DFT results

At the DFT-r2SCAN level, a regular Si-Si bond with an added H atom near the SiO$_{2}$/relaxed Si$_{0.5}$Ge$_{0.5}$(001) interface (0.7 Å into the Si0.5Ge0.5 from interface 2) (remark: one site in one model; the passivant doesn't stay bonded at the defect; the same calculation in HSE06 missed its lab check) shows an E$_{t}$ − E$_{v}$ (+1/-1), Si$_{0.5}$Ge$_{0.5}$ of 0.31 eV.